formula & space group & method & E_form [eV/atom] \\
\hline
CsRbSeO4 & P-3m1 & r2SCAN & -1.52 \\
rhombohedral CaMgZr2N4 & R-3m & PBEsol & -1.57 \\
monoclinic AuSbSe & Cm & r2SCAN+D4 & -0.12 \\
tetragonal BaTc2As2 & I4/mmm & r2SCAN & -0.63 \\